## a Si dangling bond (backed by three N) near the interface of SiO2 on Si3N4 (model 2), 2.4 Å into the amorphous Si3N4 from interface 2
hybrid DFT (HSE06) results
remark: one site in one model; this method missed its lab check
transition level above valence band of amorphous SiO2 (0/-1): 5.17 eV
transition level below conduction band of amorphous SiO2 (0/-1): 2.30 eV